Simulation summary

* niobium dioxide fluoride [No. 63]: DD-RSH-CAM with spin-orbit coupling computed DD-RSH-CAM minimum direct gap minus fundamental gap 0.00 eV
* LiPSr [No. 187]: DD-RSH-CAM with spin-orbit coupling computed DD-RSH-CAM minimum direct gap minus fundamental gap 0.25 eV